Computed values

Si(110), with one H on each top Si atom, after adsorbing 6.4 H per nm², 1.25 nm² cell
functional: HSE06//r²SCAN+rVV10
remark: a rebuilt layer, which a real surface needn't reach; r2SCAN+rVV10 missed its lab check on level shifts
E_VBM − E_vac for the upper half of the slab: -5.14 eV
CBM of the slab's upper half vs. vacuum: -3.41 eV

bare Ir(111), reaction InMe3 → InMe2* + Me* (dissociative adsorption), 1.02 nm² cell
functional: rev-vdW-DF2//r²SCAN+rVV10
remark: not checked against measurements
reaction energy from separated reactants to product: -2.42 eV

gas-phase dissociative electron attachment e⁻ + Sc(MeCp) → Sc + MeCp⁻
functional: B2GP-PLYP-D3(BJ)//ωB97X-D3(BJ)
remark: not checked against measurements
thermodynamic threshold energy at 0 K: 1.78 eV

TaN in P-6m2, randomly distributed substitutional C on N sites, 5.9 per 100 lattice sites, or 12% of the N sites
functional: DFT-PBEsol
RMS atomic displacement from lattice sites: 0.01 Å
largest principal strain against the perfect crystal at equal volume (in any cell, uncertain by up to 2 points): 0.4 %

GeS2 glass, reaction S-S + HF → S-F + H-S of one molecule with one S-S bond, at one 2.05 Å bond picked for a low transition state and as typical, with the attacked S bonded to 1 S and 1 Ge, and the leaving S to 1 S and 1 Ge at an angle of 100° to the bond
functional: r²SCAN on r²SCAN+rVV10 geometries
remark: not checked against measurements; a learned potential made the glass
pre-reactive complex energy relative to the separated reactants (free molecule and empty glass): -0.26 eV

the aqueous cleavage of the Si-N bond of SiF2-NH in the ring SiF2NH(SiH2NH)2 (a cluster model of silicon nitride) by water, 3 further explicit waters, in pure water, associative path
functional: PBE0-D3(BJ)/SMD//B3LYP-D4
remark: this method missed its lab check
Gibbs free energy of the reactant complex relative to the separated reactants at 25 °C: 22.9 kJ/mol
Gibbs free energy of the first transition state (Si-O bond formation) relative to the separated reactants at 25 °C: 57.2 kJ/mol
G(first intermediate, adduct) − G(separated reactants) at 25 °C: 46.3 kJ/mol
Gibbs free energy of the second transition state (H transfer) relative to the separated reactants at 25 °C: 54.9 kJ/mol
relative Gibbs energy of the adduct INT2 (25 °C, separated reactants as zero): 30.2 kJ/mol
TS3 Gibbs energy vs. free reactants (2 H transfers, 25 °C): 47.8 kJ/mol

gaseous PtBr2(CO), name: dibromo(carbonyl)platinum
functional: ωB97M-V without VV10//ωB97X-D3(BJ)
remark: not checked against measurements
rotationally averaged electronic polarisability in the static limit: 14.9 Å3

the reaction Ti(CH3C(CH2)CH3)I3* → TiI3* + CH3C(CH2)CH3* on Al-terminated γ-TiAl(110)
functional: optB88-vdW//rev-vdW-DF2
remark: the same calculation in rev-vdW-DF2 missed its lab check; only an estimate, as no saddle converged
E_a from the adsorbed reactant: 0.21 eV

oxygen vacancy near the a-Al2O3/a-InGaZnO4 interface, 1.2 Å into the amorphous Al2O3 from interface 1, at a site bonded to 2 Al + 1 Ga
functional: DFT-r2SCAN
remark: one site in one model; a metastable level in HSE06; includes a wider rearrangement of the stack; not converged with the cell's size; the same calculation in HSE06 missed its lab check
(+1/0) charge transition level above the a-InGaZnO4 VBM: 1.51 eV

Pca2_1 HfO2 (101) slab in vacuum (8 cation layers), polar axis c, with 1 × (F⁻ added on the positive face and O replaced by F on the negative face) per 36 Å² cell
functional: r²SCAN+rVV10
remark: not checked against measurements
cation-plane spacing d(7–8), numbered inwards from the face at the positive end of the polarisation: 1.640 Å

non-crystalline In–Ga–Zn oxide with [In]:[Ga]:[Zn] = 3:2:1, Ga atom (bonded to 4 O at 1.79 to 1.86 Å), defect-free, quenched sample 2
functional: DFT-r2SCAN
remark: such values missed their lab check; a learned potential made the glass; the sign means little, as η is near 1
⁷¹Ga quadrupole coupling C_Q (eQV_zz/h): 13.5 MHz
asymmetry parameter η of the electric field gradient tensor: 0.96

O vacancy near the interface between amorphous Al2O3 and bixbyite In2O3(001), Al2O3 on top, 2.4 Å into the bixbyite In2O3 from interface 1, total charge 0, reaction: the O vacancy + H2 → 2 H on its cations
functional: DFT-HSE06
remark: one path at one site in one model; not checked against measurements
forward reaction barrier: 0.43 eV